We ran PBEsol+DMFT on LaNiSb [P63/mmc] and found that its maximum dynamically screened moment of a d shell in the paramagnetic state is 0.030 μB, its largest instantaneous d-electron local moment is 0.964 μB and its quasiparticle mass renormalisation is 1.127.

We ran PBEsol+DMFT on tetragonal Al1 Mo1 Ti1 W1 [P4mm, no. 99] and found that its maximum dynamically screened moment of a d shell in the paramagnetic state is 0.109 μB, its largest instantaneous d-electron local moment is 1.749 μB and its quasiparticle mass renormalisation is 1.109.

When trigonal Hg1 Mg2 Mn1 Te4 [P3m1, no. 156] is calculated with PBEsol+DMFT (remark: not the ground state), the maximum dynamically screened moment of a d shell in the paramagnetic state is 4.832 μB and the largest instantaneous d-electron local moment is 4.849 μB.

When trigonal ordered Ti0.25Zr0.75S0.25Se1.75 [P3m1, no. 156] (biaxial ε_∥ = -0.5%, (0001) plane) is calculated with PBEsol+DMFT, the maximum dynamically screened moment of a d shell in the paramagnetic state is 0.071 μB and the largest instantaneous d-electron local moment is 1.442 μB.

When hexagonal C1 Ni1 V1 [P-62m, no. 189] is calculated with PBEsol+DMFT, the maximum dynamically screened moment of a d shell in the paramagnetic state is 0.313 μB, the largest instantaneous d-electron local moment is 1.823 μB and the quasiparticle mass renormalisation is 1.353.

We ran PBEsol+DMFT on trigonal S3 Se3 Sn2 Ti1 [P3m1, no. 156] and found that its maximum dynamically screened moment of a d shell in the paramagnetic state is 0.029 μB and its largest instantaneous d-electron local moment is 1.426 μB.

When cubic B1 Ru3 Zr1 [Pm-3m, no. 221] is calculated with PBEsol+DMFT, the maximum dynamically screened moment of a d shell in the paramagnetic state is 0.060 μB, the largest instantaneous d-electron local moment is 1.489 μB and the quasiparticle mass renormalisation is 1.170.

When cubic Ga1 O4 V1 [Fd-3m, no. 227] is calculated with PBEsol+DMFT, the maximum dynamically screened moment of a d shell in the paramagnetic state is 0.000 μB and the largest instantaneous d-electron local moment is 1.474 μB.

When tetragonal Co2 Cu2 Ni1 Pt1 [P4/mmm, no. 123] is calculated with PBEsol+DMFT, the maximum dynamically screened moment of a d shell in the paramagnetic state is 1.483 μB, the largest instantaneous d-electron local moment is 1.825 μB and the quasiparticle mass renormalisation is 4.690.

When NiBi2 [C2/m] is calculated with PBEsol+DMFT, the maximum dynamically screened moment of a d shell in the paramagnetic state is 0.041 μB, the largest instantaneous d-electron local moment is 0.960 μB and the quasiparticle mass renormalisation is 1.150.

When LaNi2AsN [Cmcm] is calculated with PBEsol+DMFT, the maximum dynamically screened moment of a d shell in the paramagnetic state is 0.125 μB, the largest instantaneous d-electron local moment is 1.057 μB and the quasiparticle mass renormalisation is 1.417.

When cubic In1 Ru1 Zn1 Zr1 [F-43m, no. 216] (cell parameters taken from ZrCoZnIn) is calculated with PBEsol+DMFT, the maximum dynamically screened moment of a d shell in the paramagnetic state is 0.169 μB, the largest instantaneous d-electron local moment is 1.460 μB and the quasiparticle mass renormalisation is 1.097.

We ran PBEsol+DMFT on tetragonal Cd1 Ga2 Nb1 [P4/mmm, no. 123] and found that its maximum dynamically screened moment of a d shell in the paramagnetic state is 0.201 μB, its largest instantaneous d-electron local moment is 1.754 μB and its quasiparticle mass renormalisation is 1.118.

When orthorhombic Ti1 W1 [Cmmm, no. 65] is calculated with PBEsol+DMFT, the maximum dynamically screened moment of a d shell in the paramagnetic state is 0.227 μB, the largest instantaneous d-electron local moment is 1.628 μB and the quasiparticle mass renormalisation is 1.145.

We ran PBEsol+DMFT on rhombohedral Se2 Ti1 [R3m, no. 160] and found that its maximum dynamically screened moment of a d shell in the paramagnetic state is 0.077 μB, its largest instantaneous d-electron local moment is 1.471 μB and its quasiparticle mass renormalisation is 1.088.

When 2H-MoTe2 [P63/mmc] is calculated with PBEsol+DMFT, the maximum dynamically screened moment of a d shell in the paramagnetic state is 0.000 μB and the largest instantaneous d-electron local moment is 1.787 μB.

We ran PBEsol+DMFT on monoclinic ordered NbAs0.5P0.5 [Pc, no. 7] and found that its maximum dynamically screened moment of a d shell in the paramagnetic state is 0.035 μB and its largest instantaneous d-electron local moment is 1.725 μB.

When TiAuInGa [Pmmm] is calculated with PBEsol+DMFT, the maximum dynamically screened moment of a d shell in the paramagnetic state is 0.212 μB, the largest instantaneous d-electron local moment is 1.684 μB and the quasiparticle mass renormalisation is 1.194.

When monoclinic Al1 Cs1 Cu1 F6 [C2, no. 5] is calculated with PBEsol+DMFT, the maximum dynamically screened moment of a d shell in the paramagnetic state is 0.970 μB and the largest instantaneous d-electron local moment is 0.986 μB.

We ran PBEsol+DMFT on orthorhombic Ni1 O1 Zr3 [Cmcm, no. 63] (biaxial ε_∥ = -1%, (001) plane) and found that its maximum dynamically screened moment of a d shell in the paramagnetic state is 0.049 μB, its largest instantaneous d-electron local moment is 1.058 μB and its quasiparticle mass renormalisation is 1.056.

When trigonal Ga2 Mn2 S5 [P-3m1, no. 164] is calculated with PBEsol+DMFT (remark: not the ground state), the maximum dynamically screened moment of a d shell in the paramagnetic state is 4.758 μB and the largest instantaneous d-electron local moment is 4.784 μB.

We ran PBEsol+DMFT on FeN [I4/mmm] and found that its maximum dynamically screened moment of a d shell in the paramagnetic state is 1.860 μB, its largest instantaneous d-electron local moment is 2.444 μB and its quasiparticle mass renormalisation is 3.878.

When monoclinic In2 O7 Ti2 [C2/m, no. 12] is calculated with PBEsol+DMFT, the maximum dynamically screened moment of a d shell in the paramagnetic state is 0.033 μB and the largest instantaneous d-electron local moment is 1.196 μB.

When TiSiC2 [P63mc] is calculated with PBEsol+DMFT, the maximum dynamically screened moment of a d shell in the paramagnetic state is 0.000 μB and the largest instantaneous d-electron local moment is 1.458 μB.

When CuBi2CrO6 [C2/m] is calculated with PBEsol+DMFT, the maximum dynamically screened moment of a d shell in the paramagnetic state is 2.073 μB and the largest instantaneous d-electron local moment is 2.447 μB.

We ran PBEsol+DMFT on tetragonal Ge3 La1 Ni1 [I4mm, no. 107] and found that its maximum dynamically screened moment of a d shell in the paramagnetic state is 0.023 μB, its largest instantaneous d-electron local moment is 0.979 μB and its quasiparticle mass renormalisation is 1.049.

When trigonal Au2 Mo1 Pt2 [P-3m1, no. 164] is calculated with PBEsol+DMFT, the maximum dynamically screened moment of a d shell in the paramagnetic state is 0.172 μB, the largest instantaneous d-electron local moment is 1.782 μB and the quasiparticle mass renormalisation is 1.069.

When L12 TaCo3 [Pm-3m] is calculated with PBEsol+DMFT, the maximum dynamically screened moment of a d shell in the paramagnetic state is 0.218 μB, the largest instantaneous d-electron local moment is 1.439 μB and the quasiparticle mass renormalisation is 1.488.

We ran PBEsol+DMFT on tetragonal Hf1 N1 Nb2 [P4/nmm, no. 129] and found that its maximum dynamically screened moment of a d shell in the paramagnetic state is 0.176 μB, its largest instantaneous d-electron local moment is 1.739 μB and its quasiparticle mass renormalisation is 1.104.

When rhombohedral Cu2 Ni4 Sb3 Sn3 [R32, no. 155] is calculated with PBEsol+DMFT, the maximum dynamically screened moment of a d shell in the paramagnetic state is 0.049 μB, the largest instantaneous d-electron local moment is 0.952 μB and the quasiparticle mass renormalisation is 1.127.

When cubic Ru2 Si1 Ti1 [Fm-3m, no. 225] is calculated with PBEsol+DMFT, the maximum dynamically screened moment of a d shell in the paramagnetic state is 0.012 μB and the largest instantaneous d-electron local moment is 1.497 μB.

We ran PBEsol+DMFT on cubic Ge1 In1 Ni1 [F-43m, no. 216] and found that its maximum dynamically screened moment of a d shell in the paramagnetic state is 0.008 μB, its largest instantaneous d-electron local moment is 0.958 μB and its quasiparticle mass renormalisation is 1.097.